{"formula": "rhombohedral BaTiO3", "case": "La_Ba", "xc": "DFT-r2SCAN", "remark": "this charge state isn't settled", "distance between La and its nearest neighbor O in the 0 charge state [Å]": 2.57, "off-centre displacement of the La atom at charge 0 [Å]": 0.15}